Computed values

When the third transition state in the aqueous cleavage of the Si-O bond of Si(NH2)3-OSiH3 (a cluster model of silicon oxynitride) by HF (3 further explicit waters, etchant at 1 mol/L, associative path; at this point: Si-F forms) is calculated with ωB97M-V/SMD//B3LYP-D4, the Si-O Wiberg bond order (bond to the leaving group) is 0.67, the intrinsic atomic orbital charge on the central Si is 1.80 e, the intrinsic atomic orbital charge on the leaving O is -1.01 e and the Si-F Wiberg bond order (forming bond) is 0.10.

When the second transition state in the aqueous cleavage of the Si-O bond of Si(NH2)2(OH)-OSiH3 (a cluster model of silicon oxynitride) by HF with H3O⁺ (3 further explicit waters, etchant at 1 mol/L, its parts already together, associative path; at this point: 2 H transfers) is calculated with ωB97M-V/SMD//B3LYP-D4, the Si-O Wiberg bond order (bond to the leaving group) is 0.69, the intrinsic atomic orbital charge on the central Si is 1.86 e and the intrinsic atomic orbital charge on the leaving O is -1.02 e.

When the second transition state in the aqueous cleavage of the Si-O bond of Si(OSiH3)2F-OSiH3 (a cluster model of SiO2) by HF2⁻ with NH4⁺ (3 further explicit waters, etchant at 1 mol/L, its parts already together, associative path; at this point: Si-O breaks and H transfer) is calculated with ωB97M-V/SMD//B3LYP-D4, the Si-O Wiberg bond order (bond to the leaving group) is 0.21, the intrinsic atomic orbital charge on the central Si is 2.00 e and the intrinsic atomic orbital charge on the leaving O is -0.88 e.

We ran ωB97M-V/SMD//B3LYP-D4 on the first intermediate in the aqueous cleavage of the Si-O bond of Si(OSiH3)2(OH)-OSiH3 (a cluster model of SiO2) by water (helped by NH4⁺) (3 further explicit waters, etchant at 1 mol/L, associative path; at this point: adduct) and found that its Si-O Wiberg bond order (bond to the leaving group) is 0.48, its intrinsic atomic orbital charge on the central Si is 1.85 e and its intrinsic atomic orbital charge on the leaving O is -0.97 e.

We ran ωB97M-V/SMD//B3LYP-D4 on the third intermediate in the aqueous cleavage of the Si-O bond of SiF3-OSi(NH2)3 (a cluster model of silicon oxynitride) by water (helped by H3PO4) (3 further explicit waters, etchant at 1 mol/L, associative path; at this point: adduct) and found that its Si-O Wiberg bond order (bond to the leaving group) is 0.50, its intrinsic atomic orbital charge on the central Si is 1.94 e and its intrinsic atomic orbital charge on the leaving O is -0.99 e.

We ran ωB97M-V/SMD//B3LYP-D4 on the second transition state in the aqueous cleavage of the Si-O bond of Si(OH)3-OSiH3 (a cluster model of SiO2) by F⁻ (no further explicit waters, etchant at 1 mol/L, associative path; at this point: Si-O breaks) and found that its Si-O Wiberg bond order (bond to the leaving group) is 0.13, its intrinsic atomic orbital charge on the central Si is 1.98 e and its intrinsic atomic orbital charge on the leaving O is -1.13 e.

We ran ωB97M-V/SMD//B3LYP-D4 on the third intermediate in the aqueous cleavage of the Si-O bond of Si(OSiH3)F2-OSiH3 (a cluster model of SiO2) by water (helped by H3PO4) (3 further explicit waters, etchant at 1 mol/L, associative path; at this point: adduct) and found that its Si-O Wiberg bond order (bond to the leaving group) is 0.42, its intrinsic atomic orbital charge on the central Si is 1.97 e and its intrinsic atomic orbital charge on the leaving O is -0.87 e.

We ran ωB97M-V/SMD//B3LYP-D4 on the first intermediate in the aqueous cleavage of the Si-O bond of Si(OH)3-OSi(OH)3 (a cluster model of SiO2) by water (helped by NH4⁺) (3 further explicit waters, etchant at 1 mol/L, associative path; at this point: adduct) and found that its Si-O Wiberg bond order (bond to the leaving group) is 0.68, its intrinsic atomic orbital charge on the central Si is 1.89 e and its intrinsic atomic orbital charge on the leaving O is -1.02 e.